Relaxed structures from a DFT study of interstitial H near the interface of pseudomorphic Al0.5Ga0.5N on GaN(0001)

They can include metastable forms and reference structures, such as a clean host or a free molecule. Learned potentials proposed many of the starting structures, and made any amorphous part.

A periodic cell (Al40Ga120HN160, net moment 1 μB), relaxed in HSE06:
321
Lattice="12.7344 0 0 0 11.0283 0 0 0 25.6158" pbc="T T T"
N 0.009 1.841 0.722
N 3.188 1.841 0.673
N 6.376 1.838 0.732
N 9.556 1.838 0.683
N 1.599 4.595 0.674
N 4.785 4.599 0.722
N 7.969 4.598 0.692
N 11.155 4.598 0.726
N 0.006 7.352 0.679
N 3.19 7.357 0.73
N 6.376 7.357 0.691
N 9.562 7.356 0.728
N 1.6 10.113 0.722
N 4.779 10.111 0.681
N 7.969 10.113 0.728
N 11.148 10.11 0.68
Ga 1.604 0.924 1.343
Ga 4.774 0.918 1.334
Ga 11.145 0.917 1.333
Ga 0.015 3.68 1.344
Ga 3.187 3.676 1.33
Ga 6.379 3.681 1.346
Ga 9.556 3.674 1.337
Ga 1.593 6.43 1.333
Ga 4.787 6.438 1.345
Ga 7.964 6.434 1.34
Ga 11.156 6.437 1.347
Ga 0.002 9.188 1.331
Ga 3.193 9.197 1.348
Ga 6.368 9.193 1.337
Ga 9.563 9.195 1.348
Ga 7.971 0.923 1.351
N 1.597 0.92 3.298
N 4.775 0.918 3.293
N 7.964 0.92 3.304
N 11.144 0.917 3.293
N 0.006 3.676 3.299
N 3.185 3.675 3.291
N 6.372 3.677 3.301
N 9.553 3.674 3.296
N 1.593 6.43 3.293
N 4.78 6.434 3.301
N 7.961 6.433 3.298
N 11.148 6.434 3.302
N 0.001 9.188 3.292
N 3.188 9.191 3.302
N 6.368 9.191 3.296
N 9.556 9.191 3.303
Ga 0.002 1.837 3.927
Ga 3.187 1.839 3.931
Ga 6.368 1.837 3.928
Ga 9.555 1.838 3.933
Ga 1.596 4.594 3.931
Ga 4.777 4.594 3.927
Ga 7.963 4.595 3.932
Ga 11.146 4.594 3.928
Ga 0.004 7.352 3.931
Ga 3.185 7.351 3.927
Ga 6.37 7.353 3.932
Ga 9.554 7.352 3.93
Ga 1.593 10.109 3.927
Ga 4.778 10.11 3.933
Ga 7.961 10.108 3.93
Ga 11.147 10.109 3.931
N 3.183 1.836 5.888
N 6.365 1.835 5.887
N 9.55 1.835 5.889
N 12.733 1.835 5.886
N 1.591 4.592 5.888
N 4.774 4.592 5.886
N 7.958 4.592 5.889
N 11.141 4.592 5.887
N 0 7.349 5.888
N 3.182 7.349 5.886
N 6.366 7.35 5.889
N 9.549 7.349 5.888
N 1.59 10.106 5.886
N 4.775 10.107 5.889
N 7.957 10.106 5.888
N 11.142 10.106 5.888
Ga 1.59 0.915 6.519
Ga 4.774 0.917 6.521
Ga 7.957 0.916 6.521
Ga 11.141 0.916 6.519
Ga 3.183 3.673 6.521
Ga 6.365 3.673 6.52
Ga 9.549 3.673 6.52
Ga 12.733 3.673 6.519
Ga 1.591 6.43 6.52
Ga 4.774 6.43 6.52
Ga 7.957 6.43 6.521
Ga 11.141 6.43 6.52
Ga 3.182 9.187 6.519
Ga 6.366 9.187 6.521
Ga 9.549 9.187 6.521
Ga 12.733 9.188 6.519
N 1.586 0.913 8.478
N 4.77 0.914 8.478
N 7.952 0.914 8.48
N 11.136 0.913 8.475
N 3.178 3.671 8.477
N 6.361 3.671 8.479
N 9.544 3.671 8.477
N 12.728 3.671 8.478
N 1.587 6.428 8.476
N 4.77 6.427 8.479
N 7.953 6.428 8.478
N 11.136 6.428 8.478
N 3.178 9.184 8.477
N 6.362 9.184 8.478
N 9.544 9.185 8.48
N 12.728 9.185 8.475
Ga 3.179 1.833 9.109
Ga 6.361 1.833 9.113
Ga 9.545 1.833 9.109
Ga 12.726 1.831 9.108
Ga 1.587 4.59 9.108
Ga 4.768 4.589 9.113
Ga 7.953 4.59 9.111
Ga 11.134 4.589 9.11
Ga 3.178 7.346 9.111
Ga 6.362 7.347 9.111
Ga 9.543 7.347 9.112
Ga 12.729 7.347 9.107
Ga 1.585 10.101 9.11
Ga 4.771 10.103 9.109
Ga 7.952 10.104 9.114
Ga 11.137 10.104 9.109
N 3.176 1.83 11.067
N 6.356 1.831 11.072
N 9.542 1.832 11.066
N 12.72 1.827 11.065
N 1.583 4.588 11.066
N 4.762 4.586 11.073
N 7.949 4.589 11.068
N 11.127 4.587 11.068
N 3.175 7.342 11.07
N 6.359 7.345 11.069
N 9.538 7.345 11.071
N 12.726 7.346 11.062
N 1.581 10.096 11.068
N 4.769 10.101 11.064
N 7.947 10.101 11.073
N 11.135 10.103 11.065
Ga 1.579 0.908 11.689
Ga 4.767 0.907 11.704
Ga 7.95 0.914 11.7
Ga 11.129 0.91 11.708
Ga 3.171 3.666 11.708
Ga 6.357 3.67 11.702
Ga 9.536 3.667 11.708
Ga 12.721 3.667 11.688
Ga 1.58 6.427 11.702
Ga 4.768 6.425 11.702
Ga 7.948 6.425 11.709
Ga 11.134 6.427 11.695
Ga 3.177 9.182 11.697
Ga 6.356 9.181 11.711
Ga 9.543 9.184 11.698
Ga 12.721 9.18 11.706
N 1.601 0.918 13.638
N 0.006 3.68 13.637
N 11.16 6.443 13.648
N 4.739 0.886 13.668
N 7.975 0.931 13.655
N 11.096 0.892 13.675
N 3.135 3.645 13.678
N 9.502 3.65 13.674
N 6.38 3.687 13.659
N 1.549 6.413 13.665
N 4.796 6.438 13.659
N 7.919 6.409 13.675
N 3.205 9.195 13.652
N 6.327 9.163 13.678
N 9.569 9.201 13.653
N 12.689 9.162 13.672
Al 3.166 1.808 14.231
Al 1.56 4.59 14.23
Ga 6.355 1.833 14.275
Al 9.535 1.83 14.258
Ga 12.722 1.828 14.264
Ga 4.76 4.585 14.283
Al 7.943 4.589 14.258
Ga 11.126 4.589 14.263
Ga 3.175 7.341 14.274
Al 6.358 7.342 14.259
Ga 9.542 7.347 14.271
Al 12.72 7.342 14.253
Ga 1.581 10.094 14.266
Al 4.764 10.096 14.259
Ga 7.951 10.105 14.273
Al 11.129 10.1 14.256
N 3.127 1.764 16.112
N 1.506 4.576 16.111
N 12.689 7.32 16.15
N 0.012 1.841 16.224
N 9.503 1.815 16.155
N 6.378 1.852 16.237
N 7.909 4.577 16.152
N 11.144 4.607 16.218
N 6.331 7.325 16.153
N 3.204 7.35 16.235
N 9.57 7.366 16.23
N 1.606 10.096 16.221
N 4.733 10.076 16.157
N 7.979 10.125 16.23
N 11.1 10.082 16.153
N 4.762 4.588 16.259
Ga 3.095 3.62 16.701
Al 1.571 0.887 16.785
Ga 4.748 0.904 16.79
Al 7.949 0.921 16.799
Ga 11.116 0.904 16.797
Al 6.36 3.678 16.808
Ga 9.523 3.666 16.796
Al 12.703 3.667 16.783
Ga 1.57 6.411 16.788
Al 4.778 6.43 16.806
Ga 7.944 6.425 16.803
Al 11.135 6.427 16.791
Al 3.179 9.176 16.798
Ga 6.353 9.18 16.799
Al 9.546 9.19 16.795
Ga 12.71 9.167 16.795
N 2.721 3.396 18.584
N 1.557 0.839 18.68
N 7.981 0.952 18.694
N 6.501 3.704 18.695
N 12.669 3.677 18.679
N 11.17 6.445 18.689
N 4.878 6.554 18.692
N 3.213 9.192 18.695
N 9.58 9.213 18.69
N 4.723 0.903 18.754
N 11.088 0.885 18.757
N 9.524 3.651 18.756
N 1.559 6.391 18.753
N 7.944 6.427 18.77
N 12.68 9.137 18.755
N 6.354 9.212 18.76
H 3.58 3.896 18.962
Al 3.093 1.712 19.316
Al 9.538 1.835 19.33
Ga 12.718 1.823 19.318
Ga 6.362 1.86 19.338
Al 1.456 4.571 19.315
Al 8.012 4.602 19.343
Ga 11.116 4.599 19.337
Ga 3.205 7.335 19.337
Al 12.723 7.33 19.326
Al 6.41 7.415 19.342
Ga 9.571 7.368 19.334
Ga 1.573 10.054 19.333
Al 4.768 10.103 19.326
Ga 7.977 10.138 19.333
Al 11.132 10.097 19.328
Ga 5.06 4.77 19.451
N 3.15 1.819 21.205
N 9.523 1.823 21.226
N 1.567 4.57 21.204
N 7.953 4.585 21.237
N 12.711 7.326 21.221
N 6.357 7.357 21.236
N 4.746 10.095 21.222
N 11.116 10.088 21.223
N 0.033 1.853 21.285
N 6.404 1.867 21.301
N 11.184 4.616 21.299
N 3.23 7.367 21.299
N 9.596 7.376 21.298
N 1.625 10.119 21.296
N 8.002 10.139 21.297
N 4.885 4.658 21.398
Ga 3.207 3.685 21.831
Al 1.597 0.92 21.86
Ga 4.77 0.922 21.858
Al 7.973 0.929 21.867
Ga 11.137 0.912 21.86
Al 0.015 3.674 21.862
Al 6.42 3.681 21.909
Ga 9.561 3.671 21.876
Ga 1.595 6.423 21.857
Ga 7.966 6.437 21.875
Al 11.158 6.437 21.868
Al 4.808 6.477 21.909
Al 3.195 9.195 21.863
Ga 6.37 9.206 21.871
Al 9.565 9.198 21.867
Ga 12.728 9.179 21.864
N 1.635 0.943 23.754
N 4.749 0.905 23.818
N 8.005 0.944 23.762
N 11.117 0.901 23.82
N 0.048 3.697 23.756
N 3.166 3.662 23.801
N 6.43 3.693 23.792
N 9.532 3.659 23.831
N 1.569 6.415 23.817
N 7.936 6.419 23.833
N 4.824 6.477 23.792
N 11.188 6.456 23.762
N 3.227 9.216 23.759
N 6.344 9.182 23.828
N 9.595 9.214 23.762
N 12.708 9.171 23.822
Ga 0.014 1.843 24.386
Al 3.189 1.843 24.389
Ga 6.383 1.838 24.399
Al 9.557 1.838 24.401
Al 1.604 4.594 24.389
Ga 4.796 4.605 24.381
Al 7.975 4.599 24.414
Ga 11.163 4.601 24.391
Al 0.007 7.35 24.397
Ga 3.193 7.364 24.398
Al 6.38 7.363 24.413
Ga 9.569 7.36 24.393
Ga 1.605 10.116 24.385
Al 4.778 10.114 24.398
Ga 7.976 10.119 24.393
Al 11.148 10.109 24.397

A periodic cell (Al40Ga120HN160, charge -1), relaxed in HSE06:
321
Lattice="12.7344 0 0 0 11.0283 0 0 0 25.6158" pbc="T T T"
N 0.003 1.839 0.724
N 3.183 1.837 0.679
N 6.371 1.839 0.726
N 9.549 1.837 0.682
N 1.591 4.594 0.679
N 4.779 4.597 0.725
N 7.958 4.595 0.682
N 11.145 4.596 0.725
N -0.001 7.351 0.683
N 3.187 7.353 0.727
N 6.367 7.352 0.681
N 9.553 7.354 0.726
N 1.595 10.11 0.724
N 4.775 10.108 0.682
N 7.962 10.111 0.725
N 11.141 10.108 0.681
Ga 1.597 0.922 1.341
Ga 4.771 0.917 1.329
Ga 7.965 0.922 1.345
Ga 11.139 0.917 1.329
Ga 0.006 3.679 1.342
Ga 3.18 3.673 1.328
Ga 6.373 3.679 1.344
Ga 9.547 3.673 1.33
Ga 1.588 6.43 1.33
Ga 4.782 6.436 1.344
Ga 7.955 6.431 1.331
Ga 11.148 6.436 1.343
Ga 3.189 9.193 1.343
Ga 6.364 9.188 1.331
Ga 9.556 9.193 1.344
Ga 12.73 9.188 1.329
N 1.594 0.92 3.298
N 4.774 0.918 3.292
N 7.962 0.92 3.301
N 11.141 0.918 3.292
N 0.003 3.677 3.299
N 3.183 3.675 3.291
N 6.37 3.677 3.3
N 9.549 3.675 3.292
N 1.591 6.432 3.292
N 4.779 6.434 3.3
N 7.958 6.432 3.293
N 11.145 6.434 3.3
N 3.186 9.191 3.3
N 6.366 9.189 3.293
N 9.553 9.191 3.301
N 12.733 9.189 3.292
Ga 0 1.838 3.926
Ga 3.185 1.839 3.929
Ga 6.367 1.838 3.927
Ga 9.553 1.839 3.93
Ga 1.594 4.596 3.93
Ga 4.775 4.595 3.927
Ga 7.961 4.596 3.931
Ga 11.142 4.595 3.926
Ga 0.002 7.353 3.93
Ga 3.184 7.352 3.926
Ga 6.369 7.353 3.931
Ga 9.55 7.352 3.928
Ga 1.592 10.109 3.926
Ga 4.777 10.11 3.93
Ga 7.959 10.108 3.928
Ga 11.144 10.11 3.93
N 0 1.838 5.884
N 3.185 1.838 5.886
N 6.368 1.838 5.885
N 9.551 1.839 5.887
N 1.593 4.596 5.886
N 4.776 4.595 5.885
N 7.96 4.596 5.887
N 11.143 4.595 5.884
N 0.001 7.352 5.886
N 3.184 7.352 5.884
N 6.369 7.352 5.888
N 9.551 7.352 5.886
N 1.592 10.109 5.883
N 4.777 10.109 5.886
N 7.959 10.108 5.886
N 11.143 10.109 5.886
Ga 1.592 0.919 6.52
Ga 4.777 0.919 6.521
Ga 7.959 0.918 6.521
Ga 11.143 0.919 6.521
Ga 0 3.676 6.52
Ga 3.185 3.677 6.521
Ga 6.368 3.676 6.522
Ga 9.552 3.677 6.522
Ga 1.593 6.434 6.522
Ga 4.776 6.433 6.522
Ga 7.96 6.433 6.525
Ga 11.143 6.433 6.522
Ga 0.001 9.19 6.52
Ga 3.184 9.19 6.52
Ga 6.368 9.19 6.523
Ga 9.551 9.189 6.523
N 1.592 0.918 8.475
N 4.777 0.918 8.475
N 7.959 0.917 8.477
N 11.141 0.918 8.475
N -0.001 3.677 8.476
N 3.185 3.677 8.473
N 6.369 3.677 8.477
N 9.551 3.677 8.475
N 1.593 6.436 8.475
N 4.776 6.434 8.478
N 7.96 6.432 8.479
N 11.142 6.433 8.477
N 0.001 9.19 8.473
N 3.184 9.19 8.475
N 6.369 9.188 8.477
N 9.55 9.188 8.479
Ga 3.186 1.839 9.11
Ga 6.368 1.838 9.115
Ga 9.551 1.84 9.113
Ga 12.733 1.837 9.113
Ga 1.594 4.597 9.111
Ga 4.776 4.595 9.117
Ga 7.961 4.595 9.119
Ga 11.141 4.595 9.117
Ga 9.551 7.35 9.121
Ga 0 7.354 9.114
Ga 3.185 7.353 9.117
Ga 6.369 7.351 9.118
Ga 1.591 10.108 9.114
Ga 4.777 10.108 9.113
Ga 7.958 10.108 9.118
Ga 11.144 10.107 9.112
N 3.189 1.839 11.059
N 6.368 1.839 11.068
N 9.549 1.842 11.062
N 12.729 1.835 11.064
N 1.595 4.6 11.06
N 4.777 4.595 11.07
N 7.963 4.594 11.072
N 11.139 4.595 11.069
N 9.55 7.347 11.077
N -0.001 7.357 11.065
N 3.186 7.355 11.07
N 6.371 7.351 11.071
N 1.59 10.107 11.067
N 4.779 10.106 11.063
N 7.957 10.106 11.074
N 11.144 10.105 11.062
Ga 1.594 0.92 11.697
Ga 4.779 0.915 11.705
Ga 7.961 0.92 11.706
Ga 11.134 0.913 11.704
Ga 0.003 3.678 11.699
Ga 3.183 3.676 11.71
Ga 6.368 3.678 11.712
Ga 9.553 3.675 11.724
Ga 1.59 6.44 11.707
Ga 4.776 6.433 11.713
Ga 7.958 6.429 11.722
Ga 11.148 6.431 11.714
Ga 0 9.192 11.722
Ga 3.184 9.195 11.711
Ga 6.365 9.186 11.719
Ga 9.553 9.188 11.707
N 1.623 0.943 13.636
N 0.036 3.693 13.638
N 4.76 0.893 13.656
N 7.988 0.932 13.654
N 11.092 0.889 13.654
N 3.155 3.661 13.662
N 6.397 3.694 13.662
N 9.528 3.658 13.687
N 1.563 6.437 13.658
N 4.803 6.449 13.662
N 7.93 6.41 13.685
N 11.18 6.446 13.665
N 3.212 9.219 13.66
N 6.338 9.166 13.681
N 9.579 9.198 13.657
N 12.707 9.183 13.683
Al 3.197 1.832 14.241
Al 1.594 4.614 14.243
Ga 6.37 1.838 14.281
Al 9.547 1.834 14.265
Ga 12.719 1.83 14.251
Ga 4.766 4.59 14.305
Al 7.961 4.588 14.274
Ga 11.169 4.586 14.31
Al 6.365 7.344 14.271
Ga 9.558 7.344 14.287
Al 0.003 7.361 14.271
Ga 3.185 7.364 14.284
Ga 1.596 10.137 14.309
Al 4.777 10.109 14.266
Ga 7.962 10.106 14.282
Al 11.138 10.106 14.265
N 3.226 1.787 16.1
N 1.569 4.663 16.102
N 9.5 1.816 16.158
N 12.67 1.802 16.163
N 6.408 1.853 16.236
N 7.934 4.569 16.168
N 6.337 7.324 16.166
N 3.219 7.396 16.239
N 9.584 7.352 16.242
N 12.701 7.359 16.165
N 4.757 10.084 16.161
N 7.989 10.118 16.239
N 11.095 10.074 16.159
N 4.789 4.604 16.252
N 11.217 4.589 16.26
N 1.622 10.181 16.259
Ga 4.78 0.909 16.796
Al 7.963 0.92 16.802
Ga 11.107 0.898 16.791
Al 1.59 1.079 16.846
Al 0.138 3.598 16.846
Ga 3.083 3.62 16.832
Al 6.362 3.68 16.802
Ga 9.571 3.669 16.805
Al 4.772 6.427 16.803
Ga 7.952 6.416 16.808
Al 11.168 6.418 16.804
Ga 1.585 6.452 16.795
Ga 0.003 9.215 16.806
Al 3.181 9.223 16.805
Ga 6.358 9.175 16.806
Al 9.557 9.178 16.802
H 1.567 2.744 17.441
N 7.992 0.937 18.7
N 6.408 3.695 18.701
N 4.816 6.459 18.702
N 11.172 6.457 18.704
N 3.222 9.204 18.704
N 9.583 9.21 18.7
N 1.626 0.895 18.761
N 4.744 0.901 18.767
N 11.109 0.899 18.764
N 3.189 3.679 18.818
N 9.514 3.656 18.771
N 12.731 3.717 18.761
N 1.561 6.414 18.767
N 7.928 6.414 18.771
N 6.338 9.173 18.77
N 12.699 9.165 18.773
Ga 0.014 1.846 19.341
Al 3.173 1.84 19.342
Ga 6.373 1.844 19.331
Al 9.548 1.835 19.331
Al 1.588 4.585 19.342
Ga 4.798 4.607 19.342
Al 7.955 4.589 19.332
Ga 11.136 4.606 19.346
Al 12.728 7.345 19.331
Ga 3.194 7.353 19.33
Al 6.363 7.351 19.333
Ga 9.56 7.358 19.332
Ga 1.599 10.096 19.346
Al 4.768 10.108 19.332
Ga 7.968 10.115 19.332
Al 11.139 10.107 19.331
N 3.153 1.817 21.243
N 9.516 1.818 21.23
N 1.559 4.578 21.242
N 7.925 4.575 21.231
N 6.335 7.335 21.231
N 12.698 7.329 21.232
N 4.742 10.089 21.231
N 11.107 10.088 21.23
N 0.027 1.853 21.313
N 6.399 1.856 21.3
N 4.818 4.619 21.314
N 11.162 4.618 21.318
N 3.217 7.368 21.301
N 9.581 7.372 21.301
N 1.623 10.113 21.318
N 7.99 10.128 21.299
Al 1.597 0.917 21.861
Ga 4.767 0.913 21.863
Al 7.965 0.923 21.862
Ga 11.133 0.913 21.862
Al 0.002 3.681 21.861
Ga 3.18 3.674 21.858
Al 6.376 3.68 21.867
Ga 9.539 3.67 21.866
Ga 1.583 6.428 21.863
Al 4.784 6.438 21.867
Ga 7.95 6.428 21.861
Al 11.146 6.438 21.868
Al 3.191 9.189 21.867
Ga 6.359 9.186 21.861
Al 9.556 9.194 21.863
Ga 12.723 9.18 21.864
N 1.628 0.938 23.764
N 4.745 0.899 23.827
N 7.995 0.939 23.762
N 11.107 0.898 23.827
N 0.035 3.697 23.764
N 3.152 3.658 23.826
N 6.406 3.695 23.766
N 9.516 3.655 23.829
N 1.559 6.416 23.828
N 7.926 6.413 23.825
N 4.813 6.456 23.766
N 11.178 6.456 23.767
N 3.223 9.209 23.767
N 6.335 9.171 23.825
N 9.586 9.211 23.762
N 12.699 9.17 23.829
Ga 0.006 1.841 24.382
Al 3.181 1.837 24.392
Ga 6.374 1.841 24.387
Al 9.548 1.835 24.396
Al 1.59 4.593 24.392
Ga 4.782 4.598 24.384
Al 7.957 4.593 24.397
Ga 11.148 4.598 24.384
Ga 3.19 7.355 24.388
Al 6.366 7.351 24.396
Ga 9.556 7.356 24.387
Al 12.732 7.351 24.397
Ga 1.598 10.112 24.383
Al 4.774 10.107 24.396
Ga 7.965 10.113 24.385
Al 11.139 10.107 24.396

A periodic cell (Al40Ga120HN160, charge -1), relaxed in HSE06:
321
Lattice="12.7344 0 0 0 11.0283 0 0 0 25.6158" pbc="T T T"
N 3.177 1.837 0.681
N 6.365 1.839 0.728
N 9.544 1.837 0.682
N 12.731 1.839 0.728
N 1.585 4.594 0.68
N 4.773 4.596 0.725
N 7.953 4.594 0.683
N 11.14 4.596 0.728
N 3.181 7.353 0.725
N 6.361 7.351 0.682
N 9.548 7.354 0.729
N 12.727 7.351 0.682
N 1.589 10.11 0.728
N 4.769 10.108 0.684
N 7.957 10.111 0.728
N 11.135 10.109 0.683
Ga 1.592 0.922 1.345
Ga 4.766 0.917 1.331
Ga 7.959 0.922 1.346
Ga 11.133 0.917 1.333
Ga 0.001 3.679 1.345
Ga 3.174 3.674 1.329
Ga 6.367 3.679 1.345
Ga 9.541 3.673 1.333
Ga 1.582 6.431 1.329
Ga 4.775 6.436 1.343
Ga 7.949 6.431 1.332
Ga 11.143 6.436 1.345
Ga 3.184 9.192 1.345
Ga 6.358 9.187 1.332
Ga 9.551 9.194 1.347
Ga 12.724 9.188 1.332
N 1.588 0.92 3.301
N 4.769 0.918 3.293
N 7.956 0.92 3.303
N 11.135 0.918 3.294
N 3.177 3.675 3.292
N 6.364 3.677 3.301
N 9.544 3.675 3.295
N 12.731 3.677 3.301
N 1.585 6.432 3.292
N 4.772 6.434 3.3
N 7.952 6.432 3.294
N 11.139 6.434 3.302
N 3.18 9.191 3.301
N 6.361 9.189 3.294
N 9.548 9.191 3.303
N 12.727 9.189 3.294
Ga 3.18 1.839 3.931
Ga 6.362 1.838 3.929
Ga 9.547 1.838 3.933
Ga 12.728 1.838 3.929
Ga 1.588 4.596 3.931
Ga 4.769 4.595 3.928
Ga 7.955 4.596 3.932
Ga 11.137 4.595 3.929
Ga 3.178 7.352 3.928
Ga 6.363 7.353 3.932
Ga 9.545 7.352 3.929
Ga 12.73 7.353 3.932
Ga 1.586 10.109 3.928
Ga 4.771 10.11 3.931
Ga 7.953 10.109 3.93
Ga 11.138 10.11 3.933
N 3.179 1.838 5.887
N 6.363 1.837 5.887
N 9.546 1.838 5.89
N 12.728 1.838 5.887
N 1.587 4.595 5.888
N 4.771 4.595 5.886
N 7.955 4.596 5.889
N 11.137 4.595 5.887
N 3.178 7.352 5.886
N 6.363 7.353 5.888
N 9.545 7.353 5.888
N 12.729 7.353 5.888
N 1.586 10.109 5.886
N 4.771 10.109 5.888
N 7.954 10.108 5.888
N 11.137 10.109 5.89
Ga 1.586 0.919 6.522
Ga 4.771 0.919 6.522
Ga 7.954 0.918 6.525
Ga 11.137 0.918 6.526
Ga 3.179 3.676 6.522
Ga 6.362 3.676 6.523
Ga 9.546 3.676 6.524
Ga 12.728 3.676 6.523
Ga 1.587 6.434 6.523
Ga 4.77 6.433 6.523
Ga 7.954 6.434 6.524
Ga 11.136 6.433 6.524
Ga 3.178 9.191 6.524
Ga 6.363 9.19 6.524
Ga 9.545 9.19 6.527
Ga 12.729 9.19 6.524
N 1.586 0.919 8.477
N 4.77 0.919 8.475
N 7.954 0.916 8.482
N 11.136 0.917 8.48
N 3.178 3.676 8.475
N 6.363 3.675 8.479
N 9.546 3.674 8.478
N 12.727 3.675 8.479
N 1.585 6.434 8.476
N 4.77 6.434 8.478
N 7.954 6.434 8.478
N 11.136 6.434 8.48
N 3.178 9.192 8.48
N 6.363 9.19 8.478
N 9.545 9.189 8.485
N 12.728 9.191 8.478
Ga 3.179 1.838 9.114
Ga 6.361 1.835 9.118
Ga 9.546 1.838 9.119
Ga 12.728 1.835 9.118
Ga 1.587 4.596 9.113
Ga 4.769 4.594 9.116
Ga 7.956 4.597 9.116
Ga 11.135 4.595 9.118
Ga 3.177 7.353 9.116
Ga 6.364 7.353 9.117
Ga 9.544 7.35 9.125
Ga 12.729 7.353 9.117
Ga 1.583 10.11 9.119
Ga 4.773 10.111 9.116
Ga 7.952 10.107 9.124
Ga 11.138 10.108 9.121
N 3.18 1.838 11.064
N 6.361 1.831 11.071
N 9.548 1.837 11.072
N 12.725 1.832 11.071
N 1.587 4.596 11.061
N 4.77 4.592 11.067
N 7.96 4.599 11.066
N 11.131 4.596 11.072
N 9.542 7.349 11.081
N 3.175 7.355 11.068
N 6.365 7.354 11.067
N 12.728 7.354 11.067
N 1.579 10.112 11.072
N 4.777 10.114 11.067
N 7.951 10.104 11.08
N 11.139 10.107 11.074
Ga 1.59 0.923 11.712
Ga 4.766 0.921 11.723
Ga 7.955 0.917 11.711
Ga 11.135 0.915 11.723
Ga 3.176 3.674 11.713
Ga 6.369 3.674 11.697
Ga 9.543 3.674 11.72
Ga 12.726 3.675 11.697
Ga 1.583 6.433 11.714
Ga 4.771 6.434 11.702
Ga 7.947 6.432 11.727
Ga 11.141 6.434 11.715
Ga 3.18 9.2 11.698
Ga 6.357 9.185 11.727
Ga 9.547 9.188 11.715
Ga 12.728 9.187 11.726
N 0.012 3.687 13.635
N 6.411 3.684 13.634
N 4.796 6.45 13.641
N 3.209 9.232 13.636
N 1.619 0.947 13.661
N 4.739 0.912 13.685
N 7.987 0.928 13.661
N 11.107 0.895 13.685
N 3.148 3.663 13.664
N 9.517 3.654 13.682
N 1.556 6.416 13.665
N 7.917 6.415 13.691
N 11.17 6.451 13.666
N 6.326 9.168 13.691
N 9.576 9.203 13.665
N 12.703 9.17 13.689
Al 1.573 4.589 14.249
Ga 6.368 1.841 14.284
Al 9.545 1.832 14.271
Ga 12.731 1.842 14.284
Al 3.177 1.857 14.29
Ga 4.788 4.588 14.259
Al 7.954 4.59 14.27
Ga 11.142 4.594 14.285
Al 0.006 7.344 14.291
Al 6.339 7.34 14.296
Ga 9.546 7.348 14.293
Ga 3.179 7.375 14.26
Ga 1.592 10.12 14.287
Al 4.766 10.118 14.273
Ga 7.953 10.102 14.29
Al 11.138 10.101 14.276
N 1.489 4.541 16.106
N 0.01 1.849 16.241
N 6.409 1.842 16.239
N 9.514 1.81 16.166
N 3.146 1.855 16.18
N 4.882 4.56 16.171
N 7.94 4.571 16.163
N 11.156 4.608 16.241
N 6.283 7.307 16.188
N 12.719 7.32 16.18
N 9.569 7.36 16.247
N 3.201 7.471 16.172
N 4.743 10.119 16.166
N 7.979 10.11 16.246
N 11.105 10.079 16.169
N 1.608 10.154 16.241
Al 1.599 0.949 16.807
Ga 4.753 0.941 16.809
Al 7.961 0.907 16.805
Ga 11.13 0.903 16.809
Al 6.391 3.666 16.793
Ga 9.54 3.668 16.81
Al 12.724 3.676 16.796
Ga 3.177 3.792 16.841
Ga 1.682 6.377 16.841
Ga 7.915 6.426 16.808
Al 11.158 6.436 16.806
Ga -0.001 9.168 16.808
Al 3.183 9.227 16.793
Ga 6.332 9.161 16.809
Al 9.55 9.182 16.807
Al 4.637 6.359 16.852
H 3.197 5.527 17.448
N 1.619 0.934 18.707
N 7.992 0.94 18.703
N 0.032 3.698 18.7
N 6.399 3.696 18.698
N 11.166 6.454 18.706
N 3.213 9.211 18.699
N 9.581 9.21 18.705
N 4.744 0.895 18.776
N 11.106 0.903 18.773
N 3.149 3.617 18.824
N 9.516 3.657 18.773
N 1.52 6.438 18.824
N 7.929 6.415 18.775
N 4.841 6.475 18.762
N 6.337 9.177 18.776
N 12.692 9.178 18.774
Ga 0.008 1.847 19.334
Al 3.175 1.818 19.348
Ga 6.369 1.845 19.333
Al 9.541 1.837 19.335
Al 1.592 4.598 19.34
Ga 4.77 4.604 19.339
Al 7.947 4.593 19.334
Ga 11.151 4.602 19.334
Ga 3.186 7.348 19.338
Al 6.374 7.358 19.35
Ga 9.554 7.354 19.334
Al 12.71 7.359 19.347
Ga 1.594 10.11 19.333
Al 4.767 10.102 19.333
Ga 7.963 10.117 19.334
Al 11.132 10.11 19.335
N 3.145 1.804 21.248
N 9.512 1.82 21.232
N 1.551 4.574 21.241
N 7.92 4.575 21.233
N 6.34 7.339 21.249
N 12.683 7.339 21.247
N 4.738 10.086 21.234
N 11.101 10.092 21.233
N 0.026 1.856 21.303
N 6.395 1.856 21.303
N 4.805 4.611 21.312
N 11.169 4.614 21.303
N 3.209 7.373 21.312
N 9.577 7.371 21.304
N 1.616 10.125 21.304
N 7.987 10.13 21.303
Al 1.591 0.918 21.869
Ga 4.764 0.909 21.866
Al 7.96 0.924 21.865
Ga 11.128 0.915 21.863
Al 0.001 3.68 21.867
Ga 3.17 3.666 21.858
Al 6.368 3.679 21.867
Ga 9.537 3.672 21.862
Ga 1.574 6.431 21.858
Al 4.779 6.438 21.861
Ga 7.948 6.428 21.868
Al 11.14 6.437 21.87
Al 3.184 9.193 21.867
Ga 6.356 9.188 21.868
Al 9.551 9.194 21.866
Ga 12.718 9.188 21.867
N 1.62 0.939 23.768
N 4.739 0.899 23.83
N 7.991 0.94 23.765
N 11.104 0.9 23.827
N 0.029 3.696 23.766
N 3.145 3.656 23.826
N 6.4 3.696 23.766
N 9.513 3.656 23.827
N 1.552 6.415 23.827
N 7.923 6.413 23.831
N 4.808 6.455 23.764
N 11.171 6.453 23.769
N 3.215 9.213 23.767
N 6.33 9.173 23.831
N 9.582 9.211 23.765
N 12.695 9.173 23.831
Ga 0 1.841 24.388
Al 3.176 1.836 24.394
Ga 6.369 1.841 24.388
Al 9.543 1.837 24.397
Al 1.585 4.594 24.393
Ga 4.776 4.599 24.383
Al 7.952 4.593 24.398
Ga 11.143 4.598 24.389
Ga 3.184 7.355 24.383
Al 6.36 7.351 24.395
Ga 9.552 7.356 24.39
Al 12.726 7.351 24.395
Ga 1.593 10.112 24.389
Al 4.768 10.108 24.399
Ga 7.961 10.114 24.388
Al 11.134 10.108 24.398
